Calculated properties

SrRu(PO<sub>4</sub>)<sub>2</sub> [C2/m, No. 12]
functional: r2SCAN shifted to the HSE06 gap
RI (long-wavelength limit): 1.89
ion-clamped dielectric constant: 3.58
RI at 589 nm: 1.98
Δn(λ → ∞): 0.058
birefringence Δn at 589 nm: 0.104
lowest photon energy with direct absorption coefficient α<sub>dir</sub> ≥ 1 μm⁻¹: 2.47 eV

Rb<sub>2</sub>ScPuSe<sub>4</sub> [P2/m, No. 10]
functional: r2SCAN+rVV10 shifted to the HSE06 gap
principal refractive index at 589 nm (axis nearly normal to the ab plane): 2.34
refractive index along the b axis at 589 nm: 2.73
RI at 589 nm (vibration direction 6° from a): 2.88

NaEu<sub>2</sub>Te<sub>3</sub> [C2/c, No. 15], Eu-151 Moessbauer spectrometry
functional: r2SCAN+rVV10
mean isomer shift δ with respect to EuF<sub>3</sub>: -7.5 mm/s

formicaite (C<sub>2</sub>H<sub>2</sub>CaO<sub>4</sub>)
functional: DFT-HSE06
theoretical band gap: 6.49 eV

KLi<sub>2</sub>MnBr<sub>6</sub> [P-1, No. 2]
functional: r2SCAN+U+rVV10
mean atomic volume: 28.9 Å3/atom

MgRhF<sub>6</sub> [R-3, No. 148]
functional: DFT-r2SCAN
number of electrons in occupied 4d states per Rh atom: 6.6
band center ε_4d − E<sub>VBM</sub> of occupied Rh states: -3.29 eV
number of electrons in occupied 2p states per F atom: 5.6
band center ε_2p − E<sub>VBM</sub> of occupied F states: -3.76 eV

ScHfCo [C2/m, No. 12]
functional: DFT-r2SCAN
magnitude of m<sub>s</sub>(Co) with SOC: 0.92 μB

NbFeP<sub>2</sub> [Pnma, No. 62]
functional: DFT-r2SCAN
remark: metallic, and in good metals electrons carry most of the heat
Pugh's ratio B/G: 1.49
longitudinal sound velocity: 6.97 km s⁻¹
speed of sound (transverse waves): 4.15 km s⁻¹
Debye velocity: 4.59 km s⁻¹
Debye temp.: 568 K
minimum lattice thermal conductivity: 1.5 W/(m K)